Calculated properties

compound & space group & method & energy of mixing from ZnSe and HgSe in the F-43m structure [meV/atom] \\
\hline
ZnHgSe2 & P-4m2 & Stillinger-Weber (force field) & 13.43 \\
Zn3HgSe4 & P-43m & PET-MAD-S 1.6+D3(BJ) (machine-learned potential) & 16.07 \\
ZnHg3Se4 & P-43m & Stillinger-Weber (force field) & 8.876 \\